DFT results

Compound & Space group & Functional & Result \\
\hline
C$_{12}$H$_{32}$CaO$_{19}$ & C2, #5 & r2SCAN+rVV10 & hole mass (along b) 6.2 m_e; hole mass (at 7° from [10−1]) 20 m_e \\
La$_2$PdCu$_3$Zn$_4$ & P$\bar{4}$m2, #115 & r2SCAN meta-GGA & reflectance (450 nm) 54 %; reflectance (550 nm) 65 %; reflectance (633 nm) 72 %; reflectance (650 nm) 72 % \\
BaBO$_2$(OH) & P2$_1$/c, #14 & r2SCAN meta-GGA & mean Bader charge (Ba) 1.66 e; mean Bader charge (H) 0.64 e; mean Bader charge (B) 2.40 e; mean Bader charge (O) -1.56 e \\
Sc$_3$ZnO & P6$_3$/m, #176 & r2SCAN meta-GGA & formation energy -1.45 eV per atom \\
polarite (PdBi) & - & r2SCAN meta-GGA & nearest neighbours (Pd–Bi) 2.86 Å; nearest neighbours (Pd–Pd) 2.87 Å \\
NaSr2CeF8 & I-4m2, no. 119 & r2SCAN+U & site moments (Ce) 0.95 μB \\
Cu$_{10}$Co$_4$MnSn$_5$S$_{20}$ & I$\bar{4}$, #82 & r2SCAN meta-GGA & distance to the next valence band of its spin 0.00 eV \\
Na3LaY2Te6 & C2/m & r2SCAN + spin-orbit coupling & valence split off energy 0.86 eV; valence spin splitting 0.00 meV; valence spin splitting coefficient α 0.00 eV Å; conduction spin splitting 0.00 meV; conduction spin splitting coefficient α 0.00 eV Å \\